1. a-HfO2 with a surface OH coverage of 6.7 per nm², reaction O-H* + HfCp(NMe2)3 → O-Hf(NMe2)3* + CpH (HfCp(NMe2)3 = (cyclopentadienyl)tris(dimethylamido)hafnium), 1.19 nm² cell: HSE06-D3(BJ)//r2SCAN+rVV10 (remark: r2SCAN+rVV10 missed its lab check on barriers; a higher saddle may lie on the way; crowded by its periodic images; one patch of a glass that a learned potential made; other bonds change too) energy of the transition state with respect to the separated reactants -0.61 eV
2. AlMe3 adsorbed on β-Si3N4(0001) with 6.0 OH and 6.0 NH per nm², coverage 0.67 per nm², intact: HSE06-D3//r2SCAN+rVV10 (remark: not checked against measurements; counts from the monomer, though the vapour can be largely dimers; the surface is metastable, as it has a lower form) ΔE_ads (negative means binding) -1.20 eV
3. the gas-phase dissociative ionization e⁻ + FeF → Fe⁺ + F + 2 e⁻: PBE0-D3(BJ)//ωB97X-D3(BJ) (remark: not checked against measurements; a ground state's spin is unsure) E_th (thermochemical, 0 K) 12.42 eV
4. gaseous ZnCl(NMe2), name: chloro(dimethylamido)zinc: ωB97X-D3(BJ) E_ZPE 2.261 eV
5. AlN (P63mc), ordered alloy with C on 1 of 8 Al sites, wurtzite structure, neutral Al7CN8 cell of symmetry P3m1, in shear on (10-10) along [-12-10], other stresses relaxed: r2SCAN (remark: run without spin, though a magnetic state lies lower at the highest stress) stored elastic energy under 19.2% shear deformation 123.6 meV per atom, stored elastic energy under 21% shear deformation 143.6 meV per atom, stored elastic energy under 22.8% shear deformation 163.2 meV per atom, stored elastic energy under 24.5% shear deformation 181.2 meV per atom
6. gaseous GeH3Me, name: methylgermane: ωB97M-V without VV10//ωB97X-D3(BJ) dipole moment 0.69 D
7. NH2 on clean anatase TiO2(101), coverage 0.86 per nm², intact: RPBE-D3//r2SCAN+rVV10 (remark: not checked against measurements) ΔE_ads (negative means binding) -0.91 eV
8. a C dangling bond (backed by three Si, a C adatom over a second-layer C) near the interface of nitrided SiO2 on the polar faces of 4H-SiC, 0.4 Å into the amorphous SiO2 from interface 1, the Si face, (0001), of 4H-SiC against nitrided SiO2: HSE06 (remark: one site in one model; one charge is only metastable; this method missed its lab check) vertical charge transition level (charge -1 to 0) above the valence-band maximum of 4H-SiC 2.28 eV, E_relax after vertical transition (-1 → 0) 0.91 eV, mass-weighted distortion ΔQ (0/-1) 2.1 amu^½ Å
9. C2H6 at the mono-H-terminated Si(110) surface, one H per topmost Si, coverage 0.80 per nm², intact: r2SCAN+rVV10 Bader charge on the adsorbate (net, positive for electron loss) -0.01 e, vacuum level shift upon adsorption -0.04 eV
10. bare Ru(0001) surface relative to the AlN(0001) surface with NH2 on three quarters of its outermost Al atoms and NH3 on the remainder, initial uptake of bis(ethylcyclopentadienyl)ruthenium after the inhibitor acetylacetone (enol) (100 Pa; a full layer wherever it stays), precursor at 10 Pa: transition-state theory on rev-vdW-DF2//r2SCAN+rVV10 (no better than guessing on published processes) (remark: this method missed its lab check on sticking probabilities; first steps on ideal surfaces, not a film's selectivity; this approach missed its lab check on selectivity; uptake on AlN may be too low; uptake on Ru(0001) is rough) base-10 logarithm of the uptake rate on Ru(0001) relative to AlN at 150 °C 31.7, base-10 logarithm of the uptake rate on Ru(0001) relative to AlN at 250 °C 25.4, base-10 logarithm of the uptake rate on Ru(0001) relative to AlN at 350 °C 21.2
11. amorphous InGaZnO4, In atom (neighbours O at 2.11, 2.14, 2.16, 2.20 and 2.27 Å; nearest metal In at 3.22 Å; 4.95 Å from the defect) at an O vacancy (charge +1; the missing O was bonded to 1 In, 1 Ga and 2 Zn; nearest metals Ga at 1.9 Å, Zn at 2.2 Å, Zn at 2.3 Å, In at 2.4 Å and Zn at 3.3 Å): r2SCAN (remark: a learned potential made the glass; it may ionize in a larger cell; this form is never the stable one in HSE06) spin-up minus spin-down s-electron count in the atomic PAW sphere 0.007 electrons, α minus β p-electron population in the atom's PAW sphere 0.002 electrons, net spin of d character in the atom's projector augmented-wave sphere 0.000 electrons
12. the reaction Ta(HF)(NH)F3* → Ta(NH)F3* + HF* on N-terminated ε-TaN(10-11): rev-vdW-DF2 (remark: a reactant or product has no intact minimum) tantalum-fluorine distance in the activated complex (bond being broken) 3.00 Å, magnitude of the imaginary frequency at the transition state in the rigid-slab approximation 93 cm^-1, q_Bader(ads) at the TS -0.97 e, ZPE correction to the forward barrier -0.04 eV
13. a proton bound to O at the 180° domain wall on (100) in polar orthorhombic (Pca21) Hf0.5Zr0.5O2, with the tetragonal pattern kept and the polar layers in register, cations ordered in planes that alternate along c, charge +1, defect at (0.25, 0.75, 0.25) of the non-polar parent's cell, 3-fold O site, one defect per 51 Å² of wall: LDA on r2SCAN+rVV10 geometries (remark: not checked against measurements; uncorrected for its images' field, which can attract the wall) abs(ΔE) between the two domains 0.017 eV
14. methylated amorphous SiO2 (a model of SiOCH), with 2.8 Si-CH3 and 1.4 OH per nm², carrying the product of O-H* + Mo(NtBu)2(NMe2)2 → O-Mo(NtBu)2(NMe2)* + HNMe2, reaction Mo(NtBu)2(NMe2)* + H2 → MoH(NtBu)2* + HNMe2, 1.45 nm² cell: HSE06-D3(BJ)//r2SCAN+rVV10 (remark: not checked against measurements; one patch of a glass that a learned potential made; the reference surface relaxed to a lower form; the slab may have a lower form) activation energy E_a referenced to the adsorbed state 1.33 eV, energy of the transition state with respect to the separated reactants 1.25 eV, adsorbed-product state energy with respect to the isolated reactants -0.44 eV, energy of the separated products relative to the separated reactants 0.64 eV, energy of desorption of the volatile product 1.08 eV
15. gas-phase electron-impact dissociative ionization e + GeCl2I → GeClI⁺ + Cl + 2e: ωB97M-V//ωB97X-D3(BJ) (remark: not checked against measurements) E_th (thermochemical, 0 K) 11.50 eV
16. amorphous oxide of In and Zn in the atomic ratio 1:3, O atom (bonded to 1 In and 4 Zn; 2.79 Å from the defect) at an O vacancy holding two H (charge 0; as two H on metals; the missing O was bonded to 1 In and 3 Zn; nearest metals Zn at 1.9 Å, Zn at 2.1 Å, Zn at 2.2 Å, In at 2.3 Å and Zn at 3.0 Å): HSE06 on r2SCAN geometries (remark: such values missed their lab check; a learned potential made the glass; the sign means little, as η is near 1) oxygen-17 quadrupolar coupling C_Q 1.82 MHz